Calculated properties

| Formula | System | Method | Remark | Result |
|---|---|---|---|---|
| one Ni atom on free-standing monolayer h-BN with a single B vacancy | - | r²SCAN+rVV10 | this method missed its lab check | E$_{bind}$ at the most favourable binding site, free-atom reference, positive when bound 8.03 eV; transition-state energy relative to the isolated atom, for passage through the sheet -7.20 eV; energy of the Ni atom at its global minimum site, bulk Ni as reference -3.18 eV; energy change on moving one Ni atom from the bulk to the transition state for crossing the sheet -2.35 eV; relative energy of the deepest site (zero: adatom on pristine sheet) -7.37 eV; saddle-point energy for permeation through the sheet, relative to an adatom on the pristine sheet -6.54 eV |
| (111) surface of iridium with 25% of its fcc hollows occupied by oxygen in a 2×2 superstructure | O atom (in C6H15O3Si; bonded to C and Si, and to Ir of the surface) of reacted Si(OEt)4 (split into C6H15O3Si (on Ir and O) and C2H5O (on Ir)), θ = 0.98 nm⁻² | PBEsol ΔSCF on r²SCAN+rVV10 geometries | its lab check passed, but had no case like this; other products may be lower | oxygen 1s electron binding energy below the Fermi level after calibration against a single experimental peak 531.97 eV |
| bare TiN(100) | C atom (bonded to O and Co, and to Ti of the surface) of intact adsorbed CoCp(CO)2, coverage 0.86 per nm² | PBEsol ΔSCF on r²SCAN+rVV10 geometries | not checked against measurements; partly dissociated, with a bond stretched by over 18% | C 1s core-level shift (CLS) referenced to gaseous CpCo(CO)₂ (C bonded to O and Co) after addition of the adsorbate-free substrate's work function -3.95 eV |
| polar orthorhombic (Pca21) Hf$_{0.5}$Zr$_{0.5}$O$_{2}$ with Y on 6.25% of the cation sites and compensating vacancies on 1.56% of the O sites | (001) film, -1% biaxial strain, Hf$_{15}$Zr$_{15}$Y$_{2}$O$_{63}$ SQS cell, homogeneous polarization switching via Pbcm with O crossing the cation planes | r²SCAN+rVV10 | not checked against measurements | transition-state energy for polarization switching, relative to the initial polar state 146.8 meV per formula unit; total energy change on polarization reversal with the dopant configuration frozen 3.1 meV per formula unit; half the switched polarization along c 66.2 μC/cm² |
| asymmetric coincidence boundary in fcc Rh (Σ27, 35.4°, (1 $\bar{4}$ 1)∥($\bar{1}$1 $\bar{4}$ 5)) with an C interstitial | site at rank 1 of 129 in descending stability according to a machine-learned interatomic potential, solute atoms per area 1.09 nm⁻² | r²SCAN + Landauer transport | this method missed its lab check on pure metals' clean boundaries | segregation-induced change in GB specific resistance 0.025 fΩ m²; RA product 0.470 fΩ m²; average reflection probability R for electrons incident from the (1 $\bar{4}$ 1) grain 52.7 %; average reflection probability R for electrons incident from the ($\bar{1}$1 $\bar{4}$ 5) grain 52.3 %; Landauer G/A 1.118 ×10¹⁵ S/m² |
| TiI4/C49-TiSi2(021) (Si-terminated, a < c < b) | - | r²SCAN+rVV10//rev-vdW-DF2 | the same calculation in rev-vdW-DF2 missed its lab check; the surface itself rearranges | E$_{ads}$ (negative if bound) -2.07 eV; formation energy referenced to solid Ti and gas-phase HI and H$_{2}$ -6.84 eV |
| reaction Al(CH3CH(CH2)CH3)(Cp)* → Al(Cp)* + CH3CH(CH2)CH3* on Al-terminated θ-CuAl2(001) | - | rev-vdW-DF2 | this method missed its lab check; a bond is so stretched that an adsorbate may be little more than its pieces; the path may not begin at the reactant's pose | activation barrier relative to the adsorbed reactant 0.41 eV |
| adsorbed SiHBr$_{3}$ on Mo(110) | - | rev-vdW-DF2 | some starts fell apart, so it may be short-lived | shortest adsorbate-to-substrate Br–Mo bond distance 2.76 Å; maximum Br-Si bond length within the adsorbate 2.30 Å; Si-H bond length of the adsorbed species 1.50 Å |
| Br substitutional at the Se site of freestanding single-layer 1T-ZrSe$_{2}$ | - | rev-vdW-DF2 | depends on the cell's size; not checked against measurements | formation energy of the neutral defect relative to solid Br and solid Se -0.32 eV |
| amorphous InGaZnO$_{4}$ cooled from the melt at 3 K/ps | O atom (bonded to 2 Ga and 1 Zn; 2.80 Å from the defect) at an O vacancy (charge +2; the missing O was bonded to 2 In and 1 Ga; nearest metals In at 2.5 Å, In at 2.6 Å, Ga at 2.6 Å, Ga at 3.2 Å and Zn at 3.2 Å) | LAK on r²SCAN geometries | such values missed their lab check; a learned potential made the glass | ¹⁷O quadrupole coupling C_Q (eQV_zz/h) 4.98 MHz |
| amorphous Ta$_{2}$O$_{5}$ network | one He atom, single-cell bottleneck in a ring containing 6 tantalum and 6 oxygen atoms, center-to-nearest-atom distance 1.83 Å in the pristine glass, closest approach 2.04 Å between He and O, evaluated at the transition state | r²SCAN+rVV10 | a learned potential made the glass | Bader charge on He -0.03 e; max. glass-atom displacement 0.27 Å; deformation energy of the glass 0.23 eV |
| reaction 3 Rh(acac)3(g) + 8 SiH3Cl(g) → Rh3Si4(s) + 9 CH3CCH(g) + 4 SiCl2(g) + 63/8 CH2CO(g) + 9/4 CO2(g) + 12 H2(g) + 45/8 H2O(g) | acac: acetylacetonate | RPBE//rev-vdW-DF2 | this method missed its lab check, putting depositions too far uphill | reaction energy (electronic) 21.71 eV; Gibbs free energy change at 200 °C for gaseous reactants and products each at 1 bar -3.02 eV; Gibbs free energy change at 300 °C for gaseous reactants and products each at 1 bar -7.61 eV; Gibbs free energy change at 400 °C for gaseous reactants and products each at 1 bar -12.18 eV |
| wurtzite Al0.75Sc0.25N with Hf on 2.08% of the cation sites and C on 2.08% of the anion sites | stress-free, one quasi-random Al35Sc12HfCN47 cell | r²SCAN+rVV10 | this method missed its lab check | square of the thickness-mode electromechanical coupling factor k$_{t}$ 18.1 % |
| cuprite (Cu$_{2}$O) | Cl$_{\mathrm{O}}$-V$_{\mathrm{O}}$ associate, charge +1, atom: Cl with 4 Cu at 2.14 to 2.28 Å, part of the defect | r²SCAN | - | QTAIM atomic charge of Cl in the ground state -0.56 e |
| dissociation of SiBr$_{2}$CH$_{3}$* into SiBrCH$_{3}$* and Br* on the Si-terminated TiSi(210) surface (lattice parameters b < c < a) | - | harmonic transition-state theory on RPBE//rev-vdW-DF2 | - | log₁₀ of the forward rate constant k$_{f}$ (s⁻¹) at 200 °C 12.0; log₁₀ of the forward rate constant k$_{f}$ (s⁻¹) at 300 °C 12.2; log₁₀ of the forward rate constant k$_{f}$ (s⁻¹) at 400 °C 12.3; log10 of the reverse rate coefficient in s⁻¹ per surface site at 300 °C, for unit coverages of the reacting species 10.9 |
| gaseous RuF(CO)2⁺ | singlet, cation of: dicarbonylfluororuthenium | ωB97X-D3(BJ) | a ground state's spin is unsure | Hirshfeld charge of the ruthenium atom 0.80 e; Hirshfeld charge of the fluorine atom -0.21 e; Hirshfeld charge on each CO ligand 0.20 e |